Computed values

Compound, Symmetry, Functional, Average nearest-neighbor distance at the 3-coordinate Pb site [Å]
Pb2CN2Cl2, C2/m, DFT (PBEsol), 2.579
Pb2H6Zn, P21/c, r²SCAN+rVV10, 2.042